Computed values

We ran r²SCAN on Ni2PdTe2 (C2/c) and found that its d_NN(Ni–Te) is 2.50 angstrom and its d_NN(Ni–Pd) is 2.71 angstrom.